Task: estimate the DD-RSH-CAM result for a substitutional lithium impurity at the gallium site (Li<sub>Ga</sub>) in ordered Ga<sub>0.25</sub>Al<sub>0.75</sub>P [No. 215] (atomically ordered alloy) (remark: not converged with the cell's size).
Answer: emission width at 300 K (electron capture at charge -1) 0.37 eV